[r2SCAN+rVV10] hexagonal KMo3S3 (space group P63/m): unscreened free-electron (Drude) plasma energy = 1.89 eV, lowest of the three principal unscreened plasma energies = 0.04 eV, position of the lowest plasmon resonance = 0.86 eV, onset of interband transitions = 2.04 eV, width of the transparent window on the high-energy side of the plasmon = 1.18 eV, solar absorptivity of the opaque material = 64 %
[r2SCAN] Sc4MgRhGa2 (space group R-3m): unscreened free-electron (Drude) plasma energy = 3.36 eV, lowest of the three principal unscreened plasma energies = 3.29 eV, position of the lowest plasmon resonance = 13.40 eV, solar absorptivity of the opaque material = 46 %, visible transmittance T_vis at a film thickness of 10 nm = 25 %, energy width ΔE of the hyperbolic window = 0.00 eV
[r2SCAN] Fe5Ni4 (space group I4/mmm): unscreened free-electron (Drude) plasma energy = 6.51 eV, lowest of the three principal unscreened plasma energies = 6.23 eV, position of the lowest plasmon resonance = 12.34 eV, plasmonic figure of merit −ε′/ε″ at 633 nm = 0.36, solar absorptivity of the opaque material = 32 %, visible transmittance T_vis at a film thickness of 10 nm = 21 %
[r2SCAN] Co3GeSi2 (space group P6/mmm): unscreened free-electron (Drude) plasma energy = 5.26 eV, lowest of the three principal unscreened plasma energies = 2.38 eV, position of the lowest plasmon resonance = 21.05 eV, plasmonic figure of merit −ε′/ε″ at 633 nm = 0.14, solar absorptivity of the opaque material = 43 %, visible transmittance T_vis at a film thickness of 10 nm = 35 %
[r2SCAN] tetragonal Fe4Rh (space group I4/m): unscreened free-electron (Drude) plasma energy = 5.56 eV, lowest of the three principal unscreened plasma energies = 5.48 eV, position of the lowest plasmon resonance = 8.90 eV, plasmonic figure of merit −ε′/ε″ at 633 nm = 0.12, solar absorptivity of the opaque material = 38 %, visible transmittance T_vis at a film thickness of 10 nm = 22 %
[r2SCAN] LuRuB2 (space group Pnma): unscreened free-electron (Drude) plasma energy = 2.19 eV, lowest of the three principal unscreened plasma energies = 2.12 eV, position of the lowest plasmon resonance = 20.79 eV, solar absorptivity of the opaque material = 50 %, visible transmittance T_vis at a film thickness of 10 nm = 23 %, energy width ΔE of the hyperbolic window = 0.00 eV
[r2SCAN+rVV10] monoclinic In3Se4 (space group C2/m): unscreened free-electron (Drude) plasma energy = 2.74 eV, lowest of the three principal unscreened plasma energies = 1.49 eV, position of the lowest plasmon resonance = 1.04 eV, onset of interband transitions = 0.38 eV, width of the transparent window on the high-energy side of the plasmon = 0.24 eV, solar absorptivity of the opaque material = 67 %
[r2SCAN] LaTi2Ni2 (space group I4/mmm): unscreened free-electron (Drude) plasma energy = 4.18 eV, lowest of the three principal unscreened plasma energies = 3.82 eV, position of the lowest plasmon resonance = 12.99 eV, plasmonic figure of merit −ε′/ε″ at 633 nm = 0.10, solar absorptivity of the opaque material = 41 %, visible transmittance T_vis at a film thickness of 10 nm = 25 %
[r2SCAN] rhombohedral Ba2Mg6PdGa (space group R-3m): unscreened free-electron (Drude) plasma energy = 2.58 eV, lowest of the three principal unscreened plasma energies = 2.31 eV, position of the lowest plasmon resonance = 9.47 eV, plasmonic figure of merit −ε′/ε″ at 633 nm = 0.32, solar absorptivity of the opaque material = 39 %, visible transmittance T_vis at a film thickness of 10 nm = 25 %
[r2SCAN] Pt5Ga (space group Cmmm): unscreened free-electron (Drude) plasma energy = 4.71 eV, lowest of the three principal unscreened plasma energies = 4.06 eV, plasmonic figure of merit −ε′/ε″ at 633 nm = 0.34, solar absorptivity of the opaque material = 32 %, visible transmittance T_vis at a film thickness of 10 nm = 15 %, energy width ΔE of the hyperbolic window = 0.00 eV
[r2SCAN] tetragonal Pd12CuAl3 (space group P4/mmm): unscreened free-electron (Drude) plasma energy = 4.22 eV, lowest of the three principal unscreened plasma energies = 3.94 eV, plasmonic figure of merit −ε′/ε″ at 633 nm = 0.37, solar absorptivity of the opaque material = 33 %, visible transmittance T_vis at a film thickness of 10 nm = 22 %, energy width ΔE of the hyperbolic window = 0.00 eV
[r2SCAN] tetragonal NbNiRhPt (space group I-4m2): unscreened free-electron (Drude) plasma energy = 4.57 eV, lowest of the three principal unscreened plasma energies = 4.44 eV, position of the lowest plasmon resonance = 22.17 eV, solar absorptivity of the opaque material = 40 %, visible transmittance T_vis at a film thickness of 10 nm = 12 %, energy width ΔE of the hyperbolic window = 0.00 eV
[r2SCAN] tetragonal Pd9AuBi2 (space group P4/mmm): unscreened free-electron (Drude) plasma energy = 2.57 eV, lowest of the three principal unscreened plasma energies = 2.33 eV, plasmonic figure of merit −ε′/ε″ at 633 nm = 0.26, solar absorptivity of the opaque material = 34 %, visible transmittance T_vis at a film thickness of 10 nm = 16 %, energy width ΔE of the hyperbolic window = 0.00 eV
[r2SCAN] tetragonal Sr2Rh3AgSn4 (space group P-4m2): unscreened free-electron (Drude) plasma energy = 4.12 eV, lowest of the three principal unscreened plasma energies = 2.81 eV, position of the lowest plasmon resonance = 11.84 eV, plasmonic figure of merit −ε′/ε″ at 633 nm = 0.60, solar absorptivity of the opaque material = 35 %, visible transmittance T_vis at a film thickness of 10 nm = 44 %
[r2SCAN] W4Mo5 (space group I4/mmm): unscreened free-electron (Drude) plasma energy = 7.50 eV, lowest of the three principal unscreened plasma energies = 7.36 eV, position of the lowest plasmon resonance = 10.86 eV, solar absorptivity of the opaque material = 36 %, visible transmittance T_vis at a film thickness of 10 nm = 15 %, energy width ΔE of the hyperbolic window = 0.00 eV
[r2SCAN] MgHfRhCu (space group F-43m): unscreened free-electron (Drude) plasma energy = 5.55 eV, position of the lowest plasmon resonance = 13.59 eV, plasmonic figure of merit −ε′/ε″ at 633 nm = 0.00, solar absorptivity of the opaque material = 39 %, visible transmittance T_vis at a film thickness of 10 nm = 45 %, mean imaginary part of the interband dielectric function from 800 to 2500 nm = 32